Computed values

WCrLa3O6S3 in P63/m, (11-20)-oriented surface, terminated by half a plane of La, with S beneath | r2SCAN meta-GGA | magnetic moment within the atomic spheres of the uppermost Cr atoms: 2.53 μ_B
Ga3PdEu in Cmcm, (110)-oriented surface, Ga-terminated, with 2 Ga beneath | r2SCAN meta-GGA | magnetic moment within the atomic spheres of the uppermost Eu atoms: 6.79 μ_B